La3Ti2Ge4N11 (P4bm) / r2SCAN, on the structure from HSE06 / high-frequency dielectric constant calculated with r2SCAN 6.01